Simulation summary

Compound	System	Method	Remark	Atomic charge of Sc from Bader analysis [e]	sum of the Bader charges of the ligands [e]	Outward movement of the Sc atom [Å]	Smallest bond length linking the scandium atom to the surface [Å]	Number of bonds anchoring the scandium atom to the surface that remain
bare bixbyite Sc2O3(111)	top Sc atom (originally bonded to 5 O) carrying 1 CF3COO (the surface has 1 H on its O atoms), 1.67 nm² cell	r2SCAN+rVV10	a state may be metastable	2.12	-0.84	0.13	2.02	5